orthorhombic CaYZn₁₀ in #47 by r2SCAN → formation energy -0.31 eV/atom
monoclinic Ca₂Mg(BO₃)₂ in #12 by r2SCAN+U, scaled to measurement → r2SCAN+U-derived photon energy of Mn(II) emission 1.80 eV
(201̄)-oriented monoclinic La₃RuGe₃ surface in #12 by r2SCAN → surface formation energy 0.63 J m-2
cubic Co₇NiSi₁₆ in #225 by r2SCAN → modulus of elasticity in shear 82 GPa, Young's modulus (Y) 217 GPa